Calculated properties

We ran HISS on Ta3Sn (Pm-3n) and found that its density of states within about 0.4 eV of the Fermi level is 0.710 states/eV per atom. We ran PBEsol+D3(BJ) on Rb2SrSnTe4 (I-42m) and found that its hole mass (harmonic mean over directions) is 1.162 m_e. We ran HISS on the (100) surface of SrMgGe (Pnma) (7.8 Å film) (remark: doubtful: it includes the strain energy of another functional's geometry) and found that its surface energy is 1.0 J/m². When the (10-10) surface of La3RhPt2In3 (P-62m) (6.6 Å film) is calculated with r²SCAN, the density of states within about 0.2 eV of the Fermi level is 0.630 states/eV per atom. We ran WC on LaPd4Ge2 (P4_2/mnm) and found that its density of states within about 0.4 eV of the Fermi level is 0.552 states/eV per atom. When N substituting for C (next to 3 Nb and 1 Si) in TaNb2SiC4 (P3m1) (1 in 16) is calculated with GGA-PBEsol, the substitution energy is -2.0 eV. When KOsF6 (11-20) (R-3) (3.8 Å slab) is calculated with HSE, the calculated band gap is 3.8 eV. We ran r2SCAN+rVV10 on La3Ru (Pnma) and found that its density of states within about 0.4 eV of the Fermi level is 1.056 states/eV per atom. When AuCu4 (Immm) is calculated with HSE, the calculated band gap is 0.0 eV. When Ta3MoN4 (P2/m) is calculated with MACE-MPA-0 (machine-learned potential), the bulk modulus is 398 GPa. We ran r²SCAN on NiSn2 (Fm-3m) and found that its density of states within about 0.4 eV of the Fermi level is 0.425 states/eV per atom. When NiAgAl2 (110) (P4/mmm) (12.3 Å slab) is calculated with r²SCAN, the mean distance to the nearest neighbour is 2.523 Å, the distance between the film's outermost nuclei is 10.35 Å and the shortest distance between two atoms is 2.363 Å. When RhNi2Te6 (P-31m) is calculated with PET-OMat-S (machine-learned potential), the elastic constant C44 is 11.97 GPa, the Poisson's ratio (Hill average) is 0.328, the longitudinal speed of sound in a polycrystal is 3.088 km/s, the transverse speed of sound in a polycrystal is 1.561 km/s and the elastic Debye temperature is 181.1 K. We ran DD-r2SCANH on W substituting for Te (6-fold site) in Te4O9 (R-3) (1 in 8) and found that its calculated widest gap near the Fermi level is 3.956 eV and its calculated gap between filled and empty levels is 3.956 eV. When Rh-site Au (AuRh) in TaNbMoRh (F-43m) (1 of 8 replaced) is calculated with MS-B86bl, the density of states within about 0.4 eV of the Fermi level is 0.865 states/eV per atom. We ran HSE on Ti3Pt2NiSi3 (11-20) (P3m1) (8.1 Å slab) and found that its calculated band gap is 0.4 eV.